DFT results

formula	space group	case	method	remark	Co-rich equilibrium activation enthalpy of diffusion via V_Co, with its most stable site as the zero of energy [eV]	equilibrium activation energy for diffusion by the Co vacancy mechanism, relative to its most stable site (Si-rich limit) [eV]
CoSi2	Fm-3m, No. 225	Fe impurity, Δμi ≤ 0 and vacancy E_f ≥ 0 as the only bounds on the rich limits, no limits from other compounds	optB86b-vdW on r²SCAN geometries	the same calculation in r2SCAN missed its lab check; this route is in doubt	5.62	2.97